Compound & Case & Theory & Remark & Infrared intensity per cell for polarization perpendicular to the surface [km/mol] \\
\hline
OH-terminated α-cristobalite SiO$_{2}$(101) with 4.9 single Si-OH groups per nm² & band of the torsion of OH bonded to Si (the lower in wavenumber of 2 such; one mode per cell) at the reacting site after the step O-H* + SiMe3(NEt2) → O-SiMe2(NEt2)* + CH4, simulation cell of 1.6 nm² & r²SCAN+rVV10 & not checked against measurements; the product may have lower forms; less sure, as it couples to atoms that were held & 2.5 \\